Simulation summary

thermal ALD of Mo2N by sequential MoCl5 and then (CH3)2NNH2 exposures on Mo/N-terminated β-phase Mo2N(001) (doses: 10 Pa for 2 s then 100 Pa for 10 s, with 5 s purges) was studied in a mean-field microkinetic model on rev-vdW-DF2 (worse than guessing on published processes) (remark: this model missed its lab check; the model lacks some of a nitride's states, so a lack of growth may be false; no growth of Mo2N, with solid MoCl2 favoured; that may be false, as this functional puts deposition too far uphill), where its net Mo growth per cycle (100 °C) equals 0.00 atoms/nm², its net N growth per cycle (100 °C) equals 0.00 atoms/nm², its net Mo growth per cycle (200 °C) equals 0.00 atoms/nm², its net N growth per cycle (200 °C) equals 0.00 atoms/nm², its net Mo growth per cycle (300 °C) equals 0.00 atoms/nm² and its net N growth per cycle (300 °C) equals 0.00 atoms/nm².
Within a mean-field microkinetic model on optB88-vdW//rev-vdW-DF2 (worse than guessing on published processes), MoF5/Si3H8 thermal ALD of Mo5Si3 (MoF5 dosed first) on Si-terminated Mo5Si3(110) (doses: 10 Pa for 2 s then 100 Pa for 10 s, with 5 s purges) (remark: this model missed its lab check; growth from the precursor alone may be false; some by-products' volatility is assumed; saturation is unsure, as dense layers rebuild the surface; self-limited growth, off the film's composition; the amount may depend on the film's assumed reach) is found to have a net Mo growth per cycle (300 °C) of 0.42 atoms/nm², a net Si growth per cycle (300 °C) of 0.84 atoms/nm², a net Mo growth per cycle (400 °C) of 2.7 atoms/nm² and a net Si growth per cycle (400 °C) of 5.3 atoms/nm².